DFT results

Formula	Space group	Functional	ρ [g/cm3]	Energy above the convex hull of competing phases [meV per atom]	Cohesive energy [eV atom⁻¹]
RhVO4	Cmcm	DFT (r2SCAN)	5.02	-39	5.44